Simulation summary

GaAlAs2 (P-4m2) with Be on 6.25% of the Al sites (6.8×10²⁰ cm⁻³), ordered alloy, periodic array of neutral dopants, at the undoped r2SCAN lattice / r2SCAN (remark: the same calculation in HSE06 missed its lab check) / relative change in the optical effective mass due to spin-orbit coupling for the undoped host at the same hole density in the rigid-band approximation 23 %
F-43m AlAs host with magnesium incorporated at 3.12% of the aluminum lattice positions (6.8×10²⁰ cm⁻³), neutral dopants on a regular lattice, r2SCAN cell of the dopant-free crystal / r2SCAN (remark: the same calculation in HSE06 missed its lab check) / relative change in the optical effective mass due to spin-orbit coupling for the undoped host at the same hole density in the rigid-band approximation 25 %
F-43m AlAs host with carbon incorporated at 3.12% of the arsenic lattice positions (6.8×10²⁰ cm⁻³), neutral dopants on a regular lattice, r2SCAN cell of the dopant-free crystal / r2SCAN (remark: the same calculation in HSE06 missed its lab check) / relative change in the optical effective mass due to spin-orbit coupling for the undoped host at the same hole density in the rigid-band approximation 25 %
Cl-substituted 2H-MoSe$_2$ (P63/mmc, 1.56% of Se replaced, N_Cl = 5.0×10²⁰ cm⁻³), bulk layered crystal, periodic neutral dopants, undoped r2SCAN+rVV10 lattice, site symmetry 3m / r2SCAN on r2SCAN+rVV10 geometries (remark: the same calculation in HSE06 missed its lab check; another form is close in energy, and other methods may prefer it) / relative change in optical effective mass due to spin-orbit coupling for the undoped host with rigid bands at the same electron density -1 %
In$_2$O$_3$ (cubic, Ia-3) with a substitutional Zr content of 4.8×10²⁰/cm³ (1.56% of In lattice sites), periodic neutral doping, 6 O neighbour shell, cell fixed at the r2SCAN lattice of the undoped host, site symmetry 2 / r2SCAN (remark: the same calculation in HSE06 missed its lab check; another form is close in energy, and other methods may prefer it) / relative change in optical effective mass due to spin-orbit coupling for the undoped host with rigid bands at the same electron density 0.0 %